DFT results

optB88-vdW//r²SCAN+rVV10 run on pristine Ru(0001), tris(dimethylamino)silane adsorbed on a full inhibitor layer of butanethiol (bound by BuSH → C4H9S* + ½ H2; 5.7 per nm²), less one molecule per cell,, 1.57 nm² supercell (remark: not checked against measurements) finished: E_ads of the molecule (negative = bound) = -0.82 eV
r²SCAN+rVV10 run on a-SiO2 with an OH site density of 4.1 sites/nm², dicobalt hexacarbonyl tert-butylacetylene adsorbed on a full inhibitor layer of (dimethylamino)trimethylsilane (bound by SiMe3(NMe2) + H* → SiC3H9* + C2H7N; 2.8 per nm²), 1.45 nm² supercell (remark: not checked against measurements; one patch of a glass that a learned potential made; the slab has a lower form) finished: E_ads of the molecule (negative = bound) = -0.63 eV
r²SCAN+rVV10 run on bare TiN(100) surface, tricarbonyl(cycloheptatriene)molybdenum adsorbed on a full inhibitor layer of pyridine (bound by pyridine → C5H4N* + ½ H2; 4.5 per nm²), 1.78 nm² supercell (remark: not checked against measurements; its electronic state is in doubt) finished: E_ads of the molecule (negative = bound) = -0.61 eV
r²SCAN+rVV10 run on hydroxylated hexagonal La2O3(0001), with 10.0 OH per nm², tricarbonyl(2,3-dimethylbutadiene)ruthenium adsorbed, 1.20 nm² cell (remark: not checked against measurements; the slab has a lower form; the surface has many forms, and lower ones may exist) finished: E_ads of the molecule (negative = bound) = -0.84 eV